First-principles data

When L11 PtCu (R-3m) is calculated with AM05, the basal-plane ρλ is 6.510 10⁻¹⁶ Ω m² and the ρλ product along [001] is 14.38 10⁻¹⁶ Ω m².
When hexagonal NbC (niobium carbide) (P6̄m2, #187) is calculated with PBEsol, the basal-plane ρλ is 6.527 10⁻¹⁶ Ω m² and the ρλ product along [001] is 8.062 10⁻¹⁶ Ω m².
We ran r2SCAN on Y2C (R-3m) and found that its basal-plane ρλ is 16.46 10⁻¹⁶ Ω m² and its ρλ product along [001] is 49.32 10⁻¹⁶ Ω m².
We ran r2SCAN on hexagonal ZrWSi₂ (zirconium tungsten silicide) (P6̄m2, #187) and found that its basal-plane ρλ is 9.966 10⁻¹⁶ Ω m² and its ρλ product along [001] is 12.17 10⁻¹⁶ Ω m².
When tetragonal intermetallic Zr₂Ag (I4/mmm, #139) (+0.75% equibiaxial strain in (001)) is calculated with PBEsol, the basal-plane ρλ is 16.11 10⁻¹⁶ Ω m², the ρλ product along [001] is 13.46 10⁻¹⁶ Ω m², the strain energy Es is 0.325 meV/atom and the half-trace of the in-plane stress tensor (compression negative) is 0.545 GPa.
We ran r2SCAN on β-Sn (I4₁/amd, #141) (+2% equibiaxial strain in (001)) and found that its basal-plane ρλ is 8.183 10⁻¹⁶ Ω m², its ρλ product along [001] is 9.992 10⁻¹⁶ Ω m², its strain energy Es is 7.444 meV/atom and its half-trace of the in-plane stress tensor (compression negative) is 2.073 GPa.
We ran r2SCAN on hexagonal TiNbN₂ (titanium niobium nitride) (P6̄m2, #187) (in the TiMoN₂ lattice) and found that its basal-plane ρλ is 10.15 10⁻¹⁶ Ω m² and its ρλ product along [001] is 21.49 10⁻¹⁶ Ω m².
We ran LDA on gamma AlTi (+3% equibiaxial strain in (001)) and found that its basal-plane ρλ is 7.908 10⁻¹⁶ Ω m², its ρλ product along [001] is 11.18 10⁻¹⁶ Ω m² and its half-trace of the in-plane stress tensor (compression negative) is 4.214 GPa.